DFT results

crystal; system; theory; remark; E_form,min + E_mig (long-range), charge +2 [eV]
an O vacancy in amorphous InGaZnO4 (cooled at 3 K/ps); 168-atom sample no. 7, Fermi level at the conduction band minimum, against ½O2; r2SCAN meta-GGA; "a learned potential made the glass; not checked against measurements; the highest saddle's energy is only estimated"; 3.77